DFT results

formula & symmetry & theory & formation energy from the elements [eV/atom] \\
\hline
Au2Al2Sn & P63/mmc & r2SCAN meta-GGA & -0.33 \\
Rb$_{4}$BaU$_{3}$O$_{12}$ & Im-3m & r2SCAN meta-GGA & -3.00 \\
BaCuCmS3 & Cmcm & r2SCAN meta-GGA & -1.92 \\
La$_{2}$RuZnC & P4/mmm & r2SCAN meta-GGA & -0.32 \\
Ba2Cu3O4F2 & I4/mmm & r2SCAN+U & -2.11 \\
Na$_{2}$Co$_{2}$B$_{12}$O$_{21}$ & C2/c & r2SCAN+U & -2.52 \\
Ca$_{2}$MgSb$_{2}$ & P2$_{1}$/c & r2SCAN+rVV10 & -1.04 \\
tetragonal CdMnLa$_2$As$_2$O$_2$ & P$\bar{4}$m2, no. 115 & r2SCAN meta-GGA & -2.09 \\
ZnFeP$_{2}$O$_{7}$ & P2$_{1}$/c & r2SCAN+U & -2.25 \\
Sn$_{3}$TeS$_{2}$ & Immm & r2SCAN+rVV10 & -0.34 \\
CsScGeTe3 & P21/m & r2SCAN+rVV10 & -1.03 \\
Fe$_{7}$Zn & Fm-3m & r2SCAN meta-GGA & 0.06 \\
C16H14Br2N2O2 & P21/c & r2SCAN+rVV10 & -0.15 \\
Fe$_{2}$NiCu & Pmmm & r2SCAN meta-GGA & 0.01 \\
Y$_{3}$Cu$_{4}$Ga$_{2}$ & C2/m & r2SCAN meta-GGA & -0.44 \\
CsLaCdS3 & Cmcm & r2SCAN+rVV10 & -1.72 \\